Computed values

vanadium dioxide(B) (space group C2/m, no. 12) (pressure: 3 GPa) was studied in PBE, where its net magnetic moment equals 0.33 μB per atom. A nanosheet of S6 Sn1 V2 (at the lattice parameters of SnPt$_2$S$_6$) was studied in r²SCAN, where its net magnetic moment equals 0.22 μB per atom.